First-principles data

ZrO₂:Ce in the polar orthorhombic phase at 6.25% cation substitution, the dopants filling adjacent (010) cation planes in turn, Zr₃₀Ce₂O₆₄ simulation cell under stress-free conditions, homogeneous 180° switching through the Pbcm structure with oxygen crossing the metal-atom planes by DFT-r2SCAN (remark: the same calculation in r2SCAN+rVV10 missed its lab check; real films switch at far lower fields) → ideal coercive field from the steepest point of the switching energy profile, forward 14.3 MV/cm, theoretical intrinsic coercivity from the steepest slope of the polarization-reversal path, backward 14.3 MV/cm